First-principles data

According to r2SCAN on r2SCAN+rVV10 geometries, a surface Mo atom (bonded to 10 Mo, and to S of the adsorbate; level with the adsorbate-free surface's top heavy atom; one of 3 alike) beside reacted H2S (split into S (on Mo) and 2 × H (on Mo)) on bare (110)-oriented molybdenum surface (at a coverage of 0.89/nm²) (remark: other products may be lower) has a Q_Bader of Mo (ground state) of 0.18 e and a Bader atomic charge q(Mo) in the core-hole final state, hole charge counted of -0.27 e.